CaIrO3 in P6322, at 2 GPa | mBEEF | average DOS within approximately ±0.2 eV of the Fermi level: 0.548 states/eV per atom